Crystal & Space group & Case & Method & Remark & Result \\
\hline
1T-SnSSe & - & - & PBE0@PBE & - & calculated minimum direct energy gap 2.662 eV \\
InSb & - & Sn replacing Sb (Sn_{Sb}), 1-in-16 replacement & BLYP & - & calculated occupied-unoccupied gap 0.000 eV \\
TiGa & R-3m & - & revPBE & - & average DOS within approximately ±0.4 eV of the Fermi level 1.150 states/eV per atom \\
HfZr4O10 & I4/m & (100) surface, 8.0 Å film & DFT (PBE) & - & ionization energy 4.09 eV \\
ordered In0.5Ga0.5N (11-20) surface & P3m1 & 10.1 Å thin film & HSE06@PBE & - & ionization energy 6.08 eV \\
GaIn2P2As (010) surface & Imm2 & 18.4 Å thin film & DFT-LDA & doubtful: it includes the strain energy of another functional's geometry & E_surf 0.81 J/m2 \\
Be2MgB2O6 & Pnnm & - & DFT (PBEsol) & - & CBM effective mass 1.81 mₑ \\
VNbZnCdO7 & P1 & Al replacing Cd (Al_{Cd}), 1-in-4 replacement & DFT (PBE) & doubtful & highest spin moment of any atom 0.612 μ_B \\
Al3PAsSb & Imm2 & - & DFT (PBE) & - & calculated minimum direct energy gap 1.121 eV \\
PbGeSi14 & P-42m & Ga replacing Si (Ga_{Si}) (site 5 of 5), 1-in-28 replacement & DFT (PBE) & doubtful & net spin magnetisation per cell 0.248 μ_B; highest spin moment of any atom 0.015 μ_B \\
Zr3NbC4 & R-3m & (11-20) surface, 6.6 Å film & DFT (PBE) & - & average nearest-neighbor distance ⟨dNN⟩ 2.146 Å; distance between the top and bottom atomic planes of the slab 4.764 Å; minimum nearest-neighbour distance 2.056 Å \\
Sn3GeC4 & - & sheet & HSE06 hybrid DFT & - & calculated band gap 2.22 eV \\
MgPb3 & P-6m2 & (11-20) surface, 3.5 Å film & optB88-vdW & - & E_vac − EF 3.70 eV \\
CuSb4AlTe8 & C2/m & two-dimensional (2D) nanosheet, 1 layer thick & DFT-LDA & - & EA 4.69 eV \\
ordered InSe0.5S0.5 & R3m & two-dimensional (2D) nanosheet, 4L & DFT-LDA & doubtful & EA 5.53 eV \\
Ni3FeO4 & Pm-3m & - & SevenNet-l3i5 (machine-learned potential) & not the ground state & compression modulus 241 GPa \\